Simulation summary

Compound; Symmetry; Case; Functional; Remark; Result
grossular (Ca3Al2Si3O12); -; antisite Al on the Si sublattice; r2SCAN with HSE06 band edges; further charges may be stable; PL band width W(300 K) for electron capture by the 0 state 0.77 eV
C7H7LaN2O8; P-1; -; r2SCAN+rVV10; -; formation enthalpy -1.02 eV atom⁻¹